Computed values

[HSEsol] monoclinic AlBiCu16Si7Te32Zn7 (#8): magnetization M = 0.00 Bohr magnetons per atom
[DFT (r2SCAN)] WNiB (Pnma): enthalpy of formation = -0.37 eV per atom